crystal, space group, case, theory, remark, result
Te-substituted 3C-SiC (F-43m) at a doping level of 3.0×10²¹ atoms/cm³ (6.25% of Si lattice positions), -, "host at its undoped r2SCAN lattice constants, with an ordered array of neutral impurities", DFT (r2SCAN), not checked against measurements, ⟨Δa/a⟩ expected on full cell relaxation 0.868 %; linear lattice dilation per unit dopant density 2.87 Å3; computed strain-only band gap change ΔEg on doping 0.017 eV
gaseous [Au(triaz)]2, -, "triaz: 1,3-diisopropyltriazenido", PBE0-D3(BJ), -, "R(Au-N), central atom-ligand 2.042 Å; IAO charge on the central Au 0.36 e; q_Bader(Au), central atom 0.34 e; distance between the two central atoms 2.679 Å"
the aqueous equilibrium [Fe(H2O)6]³⁺ + C5HF6O2⁻ ⇌ [Fe(C5HF6O2)(H2O)4]²⁺ + 2 H2O, -, "ligand, in any protonation state: hexafluoroacetylacetonate", ωB97M-V/C-PCM//B3LYP-D4 with no outer waters, the same calculation in ωB97M-V/SMD missed its lab check, binding constant expressed as log10 K at 25 °C 17.6
InAl7N8, Cm, "Er on In's site, an ordered alloy", DFT (r2SCAN), -, Bader charge on Er for defect charge state q = 0 1.87 e
initially clean m-ZrO2(-111) after O → 2 Br exchange at 5.3 O sites per nm², -, "reaction O(surface) + Br2(g) → 2 Br(surface) + 1/2 O2(g), simulation cell with a 1.33 nm² cross-section parallel to the surface", rev-vdW-DF2//r²SCAN+rVV10, "not checked against measurements; a rebuilt layer, which a real surface needn't reach", mean energy change of the reaction on going from zero to this coverage 0.70 eV
isolated neutral Os–Au diatomic system, -, "lowest electronic state found, classical scattering, repulsive part of the potential, Au projectile on a stationary Os target, lab-frame energy", scalar-relativistic r²SCAN, not checked against measurements, nuclear stopping cross section per target atom at a projectile energy of 204 eV 564 eV Å²; nuclear stopping cross section per target atom at a projectile energy of 611 eV 1140 eV Å²; nuclear stopping cross section per target atom at a projectile energy of 2035 eV 2300 eV Å²; nuclear stopping cross section per target atom at a projectile energy of 6106 eV 4050 eV Å²
SiGe (F-43m) with Sn on 6.25% of the Si sites (1.5×10²¹ cm⁻³), -, "ordered alloy, periodic array of neutral dopants, at the undoped r2SCAN lattice, no spin-orbit coupling", HSE06 on r²SCAN geometries, not checked against measurements, "conduction band velocity normalized to the undoped band's at the level one electron per dopant would reach (corrected for the dopant array's band folding) 1.01; spectral weight of the unfolded conduction band at the level corresponding to one electron per dopant 98 %; tin admixture in the conduction band at the level reached if each dopant gave one electron 4.0 %; projected weight of the undoped conduction band on the atom to be replaced, at the level one electron per dopant would reach 3.0 %"
OH-Si(111) (every atop Si site bearing one OH), -, "etch step (*Si)3Si(OH) + HCl(g) → (*Si)3SiCl + H2O(g) (HCl replacing OH), computational cell spanning 1.15 nm² in the surface plane", RPBE//r²SCAN+rVV10, not checked against measurements, overall reaction energy (isolated reactants to isolated products) -0.13 eV; E(adsorbed products) − E(separated reactants) 0.21 eV; energy required to desorb the volatile reaction product -0.34 eV
Cu atom inserted into amorphous Nb2O5, -, "q = +2 e, Fermi level in mid-gap, arithmetic mean over the global-minimum sites of the cells", DD-PBE0 on r²SCAN geometries, not checked against measurements; a learned potential made the glass; the glass settled further in some cells, solution energy referenced to the isolated Cu atom -4.12 eV
amorphous oxide with a metal composition of In:Ga:Zn = 3:1:1, -, "O atom (bonded to 2 In, 1 Ga and 1 Zn; 2.99 Å from the defect) at an O vacancy holding one H (charge -1; as H on metal; the missing O was bonded to 2 In and 2 Zn; nearest metals Zn at 2.0 Å, In at 2.3 Å, In at 2.4 Å, Ga at 2.5 Å and Zn at 2.6 Å)", DFT (r2SCAN), "such values missed their lab check; a learned potential made the glass; it may ionize in a larger cell; metals trap two of the electrons, and in HSE06 such forms are almost never as stable as charge +1", ¹⁷O quadrupole coupling C_Q (eQV_zz/h) -1.79 MHz; asymmetry ηQ of the quadrupole coupling tensor 0.82
hydrogen transfer from CH3CH2CH* to the Sc/Si-terminated ScSi(010) surface (c < a < b axis convention) to give CH3CH2C* and H*, -, -, rev-vdW-DF2, not checked against measurements; the program warned about an electronic state, reaction energy at infinite separation of the adsorbed species -0.19 eV
bare Ru(0001), -, "reaction HfCp(NMe2)3 → Hf(C5H5)(NMe2)2* + NMe2* (HfCp(NMe2)3 = (cyclopentadienyl)tris(dimethylamido)hafnium) at a full inhibitor layer of pivalic acid (bound by tBuCOOH → C5H9O2* + ½ H2; 3.8 per nm²), 1.57 nm² cell, gas at 10 Pa", transition-state theory on optB88-vdW//r²SCAN+rVV10, "not checked against measurements; from a constrained structure, not a true saddle; the inhibitors move aside, over an unknown barrier; with estimated vibrations", "lg(k/s⁻¹) for the reaction starting from the adsorbed state, 250 °C -38.7"
an isolated pair of neutral La atoms, -, "lowest electronic state found, spin-unrestricted", scalar-relativistic r²SCAN, -, net number of unpaired electrons at 0.8 Å 2; net number of unpaired electrons at 0.9 Å 2; net number of unpaired electrons at 1 Å 2; net number of unpaired electrons at 1.1 Å 2; net number of unpaired electrons at 1.2 Å 0.00; net number of unpaired electrons at 1.4 Å 4
cyclo[CH(SiCl2)CHCHCHCH] adsorbate on Ni-terminated Ni2Si(100) in the δ phase (setting with b < a < c), -, -, rev-vdW-DF2, this method missed its lab check, "formation energy relative to HCl(g), SiH4(g), CH4(g) and H2(g) 1.33 eV"
BuSH adsorbed on bare W(110), -, "coverage 0.88 per nm², intact", rev-vdW-DF2, "the same calculation in r2SCAN+rVV10 missed its lab check; at best metastable, as a reacted form is lower in r2SCAN+rVV10", Ead (negative values indicate attraction to the surface) -1.88 eV
amorphous HfO2 between TiN(001) electrodes with 5.2 more O per nm², -, O atom (bonded to 1 Ti at 1.80 Å and 2 Hf at 2.10 to 2.50 Å; 2.8 Å from the defect's centre; 1.9 Å into the amorphous HfO2 from the electrode's outer plane) at O on N's site (in the electrode's outer plane) in a stack, r²SCAN ΔSCF, "atoms' shifts narrowly missed their lab check; one small model of the interface; the stack has a lower, rebuilt form; the oxide's binding energies are probably too high", "EB(O 1s) relative to EF, calibrated to one measured peak 529.74 eV"
rhombohedral LaAlO3, "R-3c, no. 167", "aluminum–oxygen divacancy (VAl–VO), in the q = -1 charge state", DFT (r2SCAN), "such values missed their lab check, which had only other elements", "initial-state La 3d BE shift vs. pristine bulk (one atom at 2.8 Å from the defect center, lower-valued of 2 distinct environments there) -0.19 eV; initial-state La 3d core-level shift (CLS, binding-energy scale) from pristine bulk for one atom in the shell 2.8 Å from the defect center, higher in value of the shell's 2 site classes -0.06 eV; initial-state La 3d BE shift vs. pristine bulk (one atom at 2.9 Å from the defect center, lower-valued of 2 distinct environments there) -0.33 eV; initial-state La 3d core-level shift (CLS, binding-energy scale) from pristine bulk for one atom in the shell 2.9 Å from the defect center, higher in value of the shell's 2 site classes -0.23 eV; ΔEB(Al 2p) w.r.t. perfect bulk (initial-state approx., 1 atom, 3.0 Å from defect center) 0.15 eV; initial-state contribution to the La 3d XPS binding-energy shift from the pristine crystal, averaged over 2 atoms 3.7 Å from the defect centre -0.10 eV"
a-SiCN:H with 39 at.% H (modeled as Si36N22C28H54), -, "reaction Si-C + H2 → Si-H + H-C of one molecule with one Si-C bond, at a 1.92 Å scissile bond chosen as representative, where the attacked silicon has 2 N and 2 C ligands and the leaving carbon binds 4 Si, its other bonds at 98°, 106° and 108° to this one", r²SCAN+rVV10, the glass is a bond-switching model, ZPE correction to the energy of the reactant complex (relative to the isolated molecule and pristine glass) 0.04 eV; ZPE(products) − ZPE(free reactant molecule) − ZPE(empty glass) 0.28 eV
"Al,Ti-codoped polar orthorhombic (Pca2_1) Hf0.5Zr0.5O2 with Al on 12.5% and Ti on 6.25% of the cation sites and compensating vacancies on 3.12% of the O sites", -, "σ = 0, Hf13Zr13Al4Ti2O62 SQS (one configuration), monodomain, direction 1 = longest axis, direction 3 = +P defined from the fluorite structure", r²SCAN+rVV10, not checked against measurements; a more distorted form of the stress-free polar phase is lower, C44 69 GPa; C55 41 GPa; C66 86 GPa
aqueous [Zn(H2PO4)(H2O)5]⁺, -, "octahedral, singlet, ligand bound by 1 phosphoryl O, protonated at phosphoryl O ×2; ligand, in any protonation state: phosphate", ωB97M-V/SMD//B3LYP-D4 with no outer waters, -, ε_HOMO -10.862 eV; energy of the lowest unoccupied molecular orbital (which may be diffuse) 0.365 eV; solvation free energy (continuum model) -397.9 kJ mol⁻¹; molecular dipole moment referenced to the center of mass 17.28 D
electron attachment to an isolated CF3CHO molecule with dissociation into neutral CF3 and the HCO⁻ anion, -, parent molecule: trifluoroacetaldehyde, CCSD(T)//ωB97X-D3(BJ), not checked against measurements, minimum energy thermochemically required for the reaction at 0 K 3.22 eV
amorphous In-Ga-Zn oxide (In:Ga:Zn = 1:3:2), -, "In atom (bonded to 5 O at 2.08 to 2.20 Å), defect-free, quenched sample 7", DFT (r2SCAN), "such values missed their lab check, which had only other elements; a learned potential made the glass", C_Q(¹¹⁵In) 211 MHz; asymmetry ηQ of the quadrupole coupling tensor 0.25
"bare CoSi2(111), ending in a Si-Co-Si trilayer", -, "C atom (bonded to 3 F and C; 2.9 Å above the adsorbate-free surface's top heavy atom) of intact adsorbed hexafluoroacetylacetone (enol), coverage 0.91 per nm²", PBEsol ΔSCF on r²SCAN+rVV10 geometries, not checked against measurements, "core-level C 1s binding-energy shift (relative to C bonded to 3 F and C in gaseous Hhfac, 1.34, 1.34, 1.34 and 1.52 Å from its heavy neighbours, after adding the adsorbate-free surface's work function) -2.61 eV"
bixbyite In2O3, Ia-3, "Cr on In's site, C2-symmetric In site, charge +1, 2 unpaired electrons, no free-carrier scattering, 1e20 defects/cm³", HSE06 (partly with r²SCAN force constants) + T-matrix and Boltzmann transport, the same calculation in r2SCAN missed its lab check on dopants that give free carriers; leaves out scattering by the defect's spin or reorientation, LTC at 300 K with the defect modelled solely by its mass difference ΔM 12.5 W/mK